| crystal | space group | case | method | energy relative to the R-3m order with 40% unlike pairs [meV/atom] |
|---|---|---|---|---|
| ordered Sc₀.₅In₀.₂₅Al₀.₂₅N | R3m, rhombohedral | R3m ordering, 20% unlike pairs | PBEsol | -14.15 |